Simulation summary

isolated slab with 6 metal-atom layers built from bulk P21/c ZrO2 in the (100) orientation, at -1.5% biaxial strain, bare
functional: PBEsol on r2SCAN+rVV10 geometries
remark: not checked against measurements
surface energy (mean of both faces, relative to the equally strained crystal): 1.65 J/m2
energy relative to the bulk monoclinic (P21/c) phase without strain: 474.3 meV per cation
energy of the equally strained crystal that it was cut from relative to the bulk monoclinic (P21/c) phase without strain: 14.1 meV per cation
magnitude of the difference between its faces' vacuum levels: 0.00 eV

isolated slab with 6 metal-atom layers built from bulk ferroelectric Pca21 Hf0.5Zr0.5O2 in the (100) orientation, polar axis c, Hf and Zr in alternate planes, with 1 × (O replaced by 2 F) on each face per 26 Å² cell
functional: r2SCAN+rVV10
remark: not checked against measurements
surface energy (mean of both faces, relative to the crystal and free HF and H2O at 0 K): 0.13 J/m2
energy relative to the bulk monoclinic (P21/c) phase and free HF and H2O at 0 K: 73.8 meV per cation
energy of the crystal that it was cut from relative to the bulk monoclinic (P21/c) phase: 38.7 meV per cation
energy change from the bare film (per O replaced by 2 F, taking up HF and giving off H2O, negative if favorable): -2.772 eV
vacuum level at the polarization's positive face minus that at its negative face: -0.20 eV
change in ionisation energy from the bare film (from the bulk band edge, mean of both faces): 0.34 eV

unsupported (100) nanosheet comprising 6 cationic layers of orthorhombic Pbcn-HfO2, indexed on a 4.9 × 5.7 × 5.2 Å cell, at +1.5% biaxial strain, bare
functional: r2SCAN+rVV10
remark: not checked against measurements
surface energy (mean of both faces, relative to the equally strained crystal): 2.20 J/m2
energy relative to the bulk monoclinic (P21/c) phase without strain: 830.6 meV per cation
energy of the equally strained crystal that it was cut from relative to the bulk monoclinic (P21/c) phase without strain: 129.5 meV per cation
magnitude of the difference between its faces' vacuum levels: 0.00 eV